1. Y-doped polar orthorhombic Hf0.5Zr0.5O2 (Pca2₁) with Y on 18.8% of cation sites and charge-compensating vacancies on 4.69% of O sites, stress-free, one quasi-random Hf13Zr13Y6O61 cell: r²SCAN+rVV10 (remark: the polar phase is strongly distorted; a more distorted form of the stress-free polar phase is lower) mean static relative permittivity at constant strain 25.5, static dielectric constant along the long a axis at fixed strain 20.8, low-frequency dielectric constant along [010], clamped cell 23.9, low-frequency dielectric constant along [001], the polar axis, at constant strain 31.8
2. Al substituting for one Ti atom at a depth of 4.7 Å in Si-terminated C54 TiSi2(111), axes a < b < c: r²SCAN+rVV10 on rescaled rev-vdW-DF2 geometries (remark: the same calculation in rev-vdW-DF2 missed its lab check on pure metals; the clean surface is partly reconstructed) substitution energy E_sub (Al on the Ti site, elemental solid reference states) 3.13 eV
3. gaseous IrCp(CO)(PH3), name: carbonyl(cyclopentadienyl)(phosphine)iridium: B2GP-PLYP-D3(BJ)//ωB97X-D3(BJ) (remark: not checked against measurements; the ion is at best metastable) first VDE of the corresponding monoanion 1.06 eV
4. uncovered Cu(100) surface, etch step HF(g) → F (on 2 Cu) + H (on 2 Cu) (HF breaking its H-F bond), 1.01 nm² cell: transition-state theory on rev-vdW-DF2//r²SCAN+rVV10 (remark: not checked against measurements) log10 of the rate per empty site in s⁻¹ for gas-phase reactant at 1 Torr crossing the barrier at 25 °C -1.4, log10 of the rate per empty site in s⁻¹ for gas-phase reactant at 1 Torr crossing the barrier at 250 °C 0.6, log10 of the rate per empty site in s⁻¹ for gas-phase reactant at 1 Torr crossing the barrier at 600 °C 1.8, log10(k/s⁻¹) from the adsorbed state at 25 °C 4.7, log10(k/s⁻¹) from the adsorbed state at 250 °C 7.6
5. interstitial V in amorphous Ti42C17N41, relaxed from the largest voids, mean over sites: RPBE on r²SCAN geometries (remark: not checked against measurements; a learned potential made the glass) heat of solution relative to bulk V -0.39 eV
6. indium(III) phosphide (InP), substitutional Na on the In site (Na_In), charge -2, no free-carrier scattering, 1e20 defects/cm³: HSE06 (partly with r²SCAN force constants) + T-matrix and Boltzmann transport (remark: the same calculation in r2SCAN missed its lab check on dopants that give free carriers; the defect's scattering is probably a little low) κL (300 K, defect IFC perturbation only) 22.7 W/(m·K)
7. the bcc Mo(110) / about 7 Å of melt-quenched MoO2 / fcc Cu(111) junction, the lowest in energy of 3 small samples, listed from the bottom up, matched at 11:14 surface cells, strained by up to 1.7%, each crystal's close-packed rows turned from the last one's by 4°: GGA-PBEsol (remark: the same calculation in r2SCAN missed its lab check; a learned potential made the glass; the film has reacted with the leads) rigid-separation work at the weakest cleavage plane 1.67 J m⁻², relaxed work of separation at the weakest rigid cut 1.39 J m⁻², unrelaxed Wad, lower Mo/MoO2 9.55 J m⁻², W_sep (rigid), MoO2 to upper Cu 1.67 J m⁻²
8. wurtzite AlN alloyed with Ca and Ti at 8.33% and 8.33% of the cation sites, respectively, (0001) film at +3% biaxial strain, one quasi-random Al40Ca4Ti4N48 cell: r²SCAN+rVV10 (remark: not checked against measurements) a-axis length 3.275 Å, c-axis lattice constant 4.890 Å
9. missing O atom with N added, near the boundary of amorphous Al2O3 on amorphous InGa3Zn2O8, 0.4 Å into the amorphous Al2O3 from interface 2: r²SCAN (remark: one site in one model; shallow levels aren't counted; includes a wider rearrangement of the stack) equilibrium trap charge state with EF at Ev of a-InGa3Zn2O8 4 e, thermodynamically stable charge state for EF at the a-InGa3Zn2O8 CBM -1 e
10. a-HfO2 with a surface OH coverage of 6.7 per nm², reaction C6H6N* + H* → aniline at a full inhibitor layer of aniline (bound by aniline + OH* → C6H6N* + H2O; 4.2 per nm²), 1.19 nm² cell: rev-vdW-DF2//r²SCAN+rVV10 (remark: r2SCAN+rVV10 missed its lab check on layers' densities and losses; one patch of a glass that a learned potential made; other bonds change too) reaction energy with products at infinite separation 0.84 eV, gaseous product desorption energy 1.27 eV
11. gallium-doped wurtzite Al0.67Sc0.33N (8.33% of cation sites), (0001) film at -1% biaxial strain, one quasi-random Al28Sc16Ga4N48 cell, uniform polarization reversal through the layered hexagonal structure: HSE06 on r²SCAN+rVV10 geometries (remark: not checked against measurements) ferroelectric switching barrier 313.8 meV per formula unit
12. N_O in a-Ga2O3, charge 0, with N bonded to Ga at 1.92 Å, Ga at 1.93 Å, Ga at 1.99 Å: r²SCAN (remark: a learned potential made the glass) Bader charge on that N atom -1.16 e
13. cleavage of the ReO2–Br bond in gas-phase ReO2Br: CCSD(T)//ωB97X-D3(BJ) (remark: not checked against measurements; some of this molecule's thresholds have a large triples correction) 0 K bond dissociation energy 4.15 eV
14. tetragonal (P42/nmc) ZrO2 with La on 6.25% of the cation sites and compensating vacancies on 1.56% of the O sites, clamped to the polar phase's (111) plane at +2% biaxial strain, in its own lowest orientation, one quasi-random Zr30La2O63 cell: HSE06 on r²SCAN+rVV10 geometries (remark: not checked against measurements; the tetragonal cell is distorted, and is tetragonal only on average) calculated VBM–CBM gap (counting any defect levels) 5.5 eV
15. clean (100) surface of silicon with p(2×2) ordering of buckled dimers, surface Si atom (bonded to H and 3 Si; 0.3 Å below the adsorbate-free surface's top heavy atom) beside reacted CF3COOH (split into C2F3O2 (on Si) and H (on Si)), coverage 0.85 per nm²: PBEsol ΔSCF on r²SCAN+rVV10 geometries (remark: other products may be lower) Si 2p3/2 core ionization energy (relative to the vacuum level of the surface with no adsorbate, calibrated using one experimental peak) 104.39 eV, binding energy offset of the silicon 2p3/2 photoemission peak from the substrate's own peak 0.05 eV
16. zircon-type hafnium orthosilicate, substitutional N on the O site (N_O), charge +3, spin 1, about C1 symmetry, nucleus: O with 1 N at 1.29 Å, 1 Si at 1.77 Å and 1 Hf at 2.68 Å, 1.29 Å from the atom with the most spin: HSE (remark: this charge is never the stable one; a lower, rearranged state exists) smallest-magnitude principal value of the ¹⁷O hyperfine tensor 9.87 MHz, ¹⁷O A-tensor eigenvalue of intermediate magnitude -20.9 MHz, oxygen-17 hyperfine interaction tensor eigenvalue farthest from zero -41.8 MHz, A_iso^core(¹⁷O) 20.9 MHz
17. polar o-phase (Pca21) Hf0.5Zr0.5O2 (110) film with 8 layers of metal ions and vacuum on both sides, polar axis c, Hf and Zr in alternate planes, with 1 H2O taken up on each face per 37 Å² cell: r²SCAN+rVV10 (remark: not checked against measurements; sensitive to the arrangement of H; the k-mesh can miss a band edge) mean electron affinity χ of the two faces, referenced to the bulk conduction band minimum 1.85 eV
18. gas-phase reaction HfCp2Cl2 + cyclo[CH2SiH2CH2SiH2] → Hf(CH2SiH2CH2SiH2Cl)Cp2Cl, second reactant: a molecular model of a carbosilane ring of two Si; surface modeled: a low-k organosilicate: transition-state theory with Eckart tunneling on r²SCAN-D4//ωB97X-D3(BJ) (remark: not checked against measurements; another of the model's groups binds in the highest saddle, which may lie too low) log10 of the high-pressure-limit rate constant (cm³ molecule⁻¹ s⁻¹) at 100 °C -39.9, log10 of the high-pressure-limit rate constant (cm³ molecule⁻¹ s⁻¹) at 200 °C -34.8, log10 of the high-pressure-limit rate constant (cm³ molecule⁻¹ s⁻¹) at 300 °C -31.5, log10 of the high-pressure-limit rate constant (cm³ molecule⁻¹ s⁻¹) at 400 °C -29.2
19. gaseous AlBr3(C2H4), name: tribromo(ethylene)aluminium: ωB97X-D3(BJ) zero-point vibrational energy (ZPVE) 1.573 eV
20. amorphous In-Ga-Zn oxide (In:Ga:Zn = 2:1:2), O atom (bonded to 3 In; to 3 In and 1 Ga without the defect; 2.86 Å from the defect) at an O vacancy (charge +2; the missing O was bonded to 2 In and 2 Zn; nearest metals In at 2.4 Å, Zn at 2.7 Å, In at 2.8 Å, Zn at 3.2 Å and In at 3.6 Å): HSE06 on r²SCAN geometries (remark: such values missed their lab check; a learned potential made the glass; includes a lasting rearrangement of the glass) ¹⁷O quadrupole coupling constant (C_Q) 4.60 MHz
21. B/P co-doped amorphous silica (3 B and 2 P per 14 Si, Si28B6P4O75 supercell), one NO molecule: r²SCAN on r²SCAN+rVV10 geometries (remark: not checked against measurements; the glass is a bond-switching model; the search can miss sites where the gas takes an electron or reacts) energy of solution at the energetically preferred site (w.r.t. the free gas, negative means bound, median of 5 model cells) -0.14 eV
22. Pd2In3 [P-3m1]: r²SCAN+SOC + Boltzmann transport (remark: the same calculation in r2SCAN missed its lab check) electron mean free path in the a direction at 295 K, as the ρλ product over the electron-phonon resistivity 17.0 nm, c-axis electron mean free path at 295 K, ρλ/ρph 16.4 nm, current-weighted electron mean free path along the a axis at 295 K 17.9 nm, c-axis electron mean free path at 295 K (current-weighted average) 17.0 nm
23. AlN(10-10), with one NH2 on each top Al and one H on each top N, band of the N-H stretch of hydrogen-bonded NH2 bonded to Al (one mode per cell) at the reacting site after the step N-H* + SiMe3(NMe2) → N-SiMe3* + HNMe2, 0.9 nm² cell: GGA-PBEsol (remark: the product may have lower forms) d_avg of the bonds involved in the stretching mode 1.031 Å
24. two-atom system of uncharged Ge and Rb in free space, lowest electronic state found, the interaction energy over the bare nuclei's repulsion: scalar-relativistic r²SCAN (remark: not checked against measurements) V(r)/[Z₁Z₂e²/(4πε₀r)] at a separation of 2.2 Å 0.000175, V(r)/[Z₁Z₂e²/(4πε₀r)] at a separation of 2.4 Å -1.96e-05, V(r)/[Z₁Z₂e²/(4πε₀r)] at a separation of 2.6 Å -0.000153